Calculated properties

Co6PdRu in Pmm2 | PBEsol+SOC | N(E) within ~0.2 eV of E_F 1.127 states/eV per atom | largest local magnetic moment (spin contribution) 1.654 μ_B | maximum magnitude of the site-projected orbital moment 0.072 μ_B
RbVBr6 in F-43m, on the lattice of CsVBr6 | GW (G0W0@r2SCAN) | calculated direct gap E_g,dir 2.345 eV | median energy of optical excitations 4.979 eV